Computed values

We ran optB88-vdW on a (100)-cut slab of IrPtSi2 (about 7 Å thick (on the ordered crystal's own axes), with Ru for the outermost Ir) and found that its work function is 4.97 eV.
When CTiW (11-20) [#156] (4.5 Å film) is calculated with DFT (LDA), the work function is 3.47 eV.
When an isolated sheet of P2Te4TiZr3 is calculated with DFT-PBEsol, the work function is 5.07 eV.
When NaTl-type LiZn (111) [#227] (10.5 Å film) is calculated with DFT (r2SCAN), the work function is 2.77 eV.